According to GGA-PBE, NbTa2TiC4 in Cm, no. 8 (-1.5% isotropic strain within the (010) plane) has a mean atomic volume of 11 A^3/atom. At the GGA-PBEsol level, Al2Pd3Ti in P-3m1, no. 164 shows a formation energy from the elements of -0.8 eV per atom. At the HSE06@PBE level, MoWO6 in Pmm2, no. 25 ([100] axis strained by +3%, remaining dimensions unchanged) shows a calculated E_gap of 1.8 eV. According to AM05, Ir3Al in Pm-3m has a mean atomic volume of 14 A^3/atom. At the DFT-LDA level, VAsBr in P3m1 shows a magnetic moment per atom of 0.0 μB/atom. At the Stillinger-Weber (force field) level, Hg2Cd2SeTe3 in Cm, no. 8 shows a mean atomic volume of 32 A^3/atom. According to DFT-LDA, a sheet of MoSe2 (remark: doubtful) has an effective mass of electrons of 0.54 m₀. At the rev-vdW-DF2 level, MoW3Se7Te in P3m1, no. 156 (uniaxial [1-100] strain of +2%) shows an average transverse strain of -0.374 %. According to PET-OMat-S (machine-learned potential), AsGa2AlN4 in P-42m has an elastic constant C11 of 197.7 GPa, an elastic constant C12 of 115.0 GPa, an elastic constant C13 of 113.0 GPa, an elastic constant C33 of 187.1 GPa and an elastic constant C44 of -122.4 GPa. According to GGA-PBEsol, CdMgTe2 in R3m, no. 160 (-2% isotropic strain within the (0001) plane) has an effective mass of electrons of 0.11 m₀. At the WC level, Al5P4As in Cm, no. 8 (remark: doubtful) shows an effective mass of electrons of 0.31 m₀. According to DFT-LDA, VSnHfTe6 in P3m1, no. 156 has a magnetic moment per atom of 0.1 μB/atom.